Task: estimate the PBE result for the (11-20) surface of TaNbCP (space group #187) (4.0 Å film) (remark: doubtful: the cells may differ in a second way, such as a distortion that only some of them made, so their differences needn't come from the stated change).
Answer: mean NN distance 2.225 Å and shortest interatomic distance 2.040 Å

Q: What does r2SCAN give for the (100) surface of CaPd2Ge2 (space group I4/mmm) (4.3 Å film)?
A: The mean NN distance is 2.546 Å, the slab thickness between the outermost nuclei is 2.606 Å and the shortest interatomic distance is 2.463 Å.

Task: estimate the PBEsol result for the (100) surface of GdNiSi (space group P4/nmm) (8.0 Å film).
Answer: mean NN distance 2.445 Å, slab thickness between the outermost nuclei 6.106 Å and shortest interatomic distance 2.269 Å

Task: estimate the PBEsol result for the (110) surface of CoCuAl2 (space group #123) (4.0 Å film).
Answer: mean NN distance 2.470 Å, slab thickness between the outermost nuclei 2.064 Å and shortest interatomic distance 2.441 Å

Task: estimate the PBEsol result for the (11-20) surface of Al2CS (space group #160) (8.5 Å film).
Answer: mean NN distance 1.958 Å, slab thickness between the outermost nuclei 7.384 Å and shortest interatomic distance 1.710 Å

Task: estimate the LDA result for the (110) surface of rock-salt LaSe (6.3 Å film).
Answer: mean NN distance 2.924 Å, slab thickness between the outermost nuclei 4.315 Å and shortest interatomic distance 2.853 Å

Q: What does PBEsol give for the (100) surface of YTiGe (space group #129) (10.0 Å film)?
A: The mean NN distance is 2.747 Å, the slab thickness between the outermost nuclei is 8.037 Å and the shortest interatomic distance is 2.595 Å.

Task: estimate the PBEsol result for the (100) surface of Rb4PCl (space group Pmn21) (8.0 Å film).
Answer: mean NN distance 3.203 Å, slab thickness between the outermost nuclei 7.737 Å and shortest interatomic distance 3.129 Å